{"formula": "In2Al2P3As", "sg": "Fmm2", "xc": "r2SCAN+D4", "mean electronic relative permittivity": 8.710, "long-wavelength refractive index (mean over directions)": 2.951}